Simulation summary

When ZnGaAl4 (No. 63) is calculated with r²SCAN, the formation enthalpy is 0.1 eV/atom.
We ran HSE06 on CaPtPb (Pnma) and found that its calculated energy band gap is 0.0 eV.
When Hf4NiCuAs2 (No. 6) is calculated with r²SCAN, the Bader volume averaged over Hf sites is 14.9 Å³, the Bader volume averaged over Ni sites is 17.6 Å³, the Bader volume averaged over Cu sites is 17.7 Å³ and the Bader volume averaged over As sites is 21.4 Å³.
When CaAgPuCl6 (No. 163) is calculated with r2SCAN+rVV10, the total magnetic moment per atom is 0.6 μB per atom.
We ran r²SCAN on SrAg2Zn9 (No. 166) and found that its CIELAB lightness L* is 85, its a* is 1, its b* is -2 and its C* value in CIELAB color space is 2.
We ran r²SCAN on Zr5Zn4Si4 (No. 87) and found that its intensity reflection coefficient at 450 nm is 52 %, its intensity reflection coefficient at 550 nm is 49 %, its intensity reflection coefficient at 633 nm is 50 % and its intensity reflection coefficient at 650 nm is 50 %.
We ran r²SCAN on YPtSn3 (I4mm) and found that its unscreened Drude plasma frequency ħω_p is 4.05 eV, its minimum principal-axis bare plasma energy ħω_p,min is 2.33 eV, its lowest plasmon energy is 13.21 eV, its solar absorptance at zero transmittance is 38 %, its luminous transmittance of a 10 nm thick film is 15 % and its width of the energy range where the principal components of Re ε differ in sign is 0.02 eV.
When V6PdSi (No. 200) is calculated with r²SCAN, the interband ε_2 at 3 eV is 18 and the interband ε_2 at 5 eV is 9.7.
We ran r2SCAN+rVV10 on CsCuZrTeSe2 (Cmcm) and found that its convex hull distance ΔE_hull is 22 meV per atom, its cohesive energy (E_coh) is 4.34 eV/atom, its crystallographic density D_x is 5.46 g/cm3 and its ΔH_f (incl. SOC) is -1.201 eV/atom.
When CsHgRhF6 (No. 149) is calculated with r²SCAN, the number of electrons in occupied 5p states per Cs atom is 6.0, the centre of gravity of the occupied Cs 5p states with respect to the top of the valence band is -6.58 eV, the number of electrons in occupied 5d states per Hg atom is 9.9, the centre of gravity of the occupied Hg 5d states with respect to the top of the valence band is -5.34 eV, the number of electrons in occupied 4d states per Rh atom is 7.0 and the centre of gravity of the occupied Rh 4d states with respect to the top of the valence band is -1.75 eV.
We ran r2SCAN shifted to the HSE06 gap on K3TbSi3O8(OH)2 (No. 62) and found that its refractive index in the long-wavelength limit is 1.58, its optical permittivity ε_opt is 2.49, its real refractive index (589 nm) is 1.59, its Δn (long-wavelength limit) is 0.019, its birefringence Δn at 589 nm is 0.020 and its V_d is 69.
We ran r2SCAN+rVV10 on 4Hb-tantalum diselenide and found that its Bader volume averaged over Ta sites is 13.7 Å³ and its Bader volume averaged over Se sites is 26.2 Å³.
We ran r²SCAN on Zr4CuC2 (Cmcm) and found that its calculated energy band gap is 0.0 eV.
When La6SiAs2S3 (No. 12) is calculated with r2SCAN+rVV10, the V/N is 28 Å³ per atom.
We ran HSE06 on TlIn2NpBr6 (No. 146) and found that its calculated energy band gap is 3.2 eV.
We ran r²SCAN on RhPdZnSn (No. 119) and found that its CIELAB lightness L* is 70, its a* is 5, its b* is -2 and its C* value in CIELAB color space is 6.
We ran r²SCAN on Ti2TaSb (Ama2) and found that its plasma frequency is 2.82 eV, its rms Fermi velocity ⟨v_F²⟩^(1/2) is 2.55 ×10⁵ m/s, its ρ_0 × λ is 17.2 ×10⁻¹⁶ Ω m², its ω_p,min is 2.74 eV, its largest intraband plasma frequency is 2.88 eV and its ρ × λ (best axis) is 16.6 ×10⁻¹⁶ Ω m².
We ran r²SCAN on Ca4AlGe3 (No. 25) and found that its Bader volume averaged over Ca sites is 15.6 Å³, its Bader volume averaged over Al sites is 31.1 Å³ and its Bader volume averaged over Ge sites is 36.9 Å³.
We ran r2SCAN+rVV10 on GaHSe (No. 8) and found that its number of electrons in occupied 4s states per Ga atom is 1.1, its centre of gravity of the occupied Ga 4s states with respect to the top of the valence band is -6.26 eV, its number of electrons in occupied 4p states per Ga atom is 1.8, its number of electrons in occupied 1s states per H atom is 1.0, its centre of gravity of the occupied H 1s states with respect to the top of the valence band is -5.12 eV and its number of electrons in occupied 4p states per Se atom is 4.4.
We ran r²SCAN on RuGa2 (No. 70) and found that its Bader volume averaged over Ru sites is 17.2 Å³ and its Bader volume averaged over Ga sites is 12.4 Å³.
When BaAgAu4 (No. 216) is calculated with r²SCAN, the barium electric field gradient (V_zz) is 0.00 ×10²¹ V/m² and the silver electric field gradient (V_zz) is 0.00 ×10²¹ V/m².
When CoVTe4 (No. 10) is calculated with r2SCAN+rVV10, the total magnetic moment per atom is 0.0 μB per atom.
We ran r²SCAN on Ba2PtInO6 (Fm-3m) (remark: metallic, and in good metals electrons carry most of the heat) and found that its B/G is 1.92, its longitudinal elastic wave velocity (v_l) is 5.68 km/s, its shear wave velocity is 3.15 km/s, its mean sound velocity v_m is 3.51 km/s, its Debye temperature is 434 K and its theoretical minimum κ_L is 1.1 W/(m·K).
When V2CoIr9 (No. 123) is calculated with r²SCAN, the vanadium electric field gradient (V_zz) is 0.02 ×10²¹ V/m², the cobalt electric field gradient (V_zz) is -3.89 ×10²¹ V/m², the cobalt electric field gradient (EFG) asymmetry parameter is 0.00, the magnitude of the Co quadrupole coupling constant is 39.5 MHz and the highest ν_NQR(Co) is 8.46 MHz.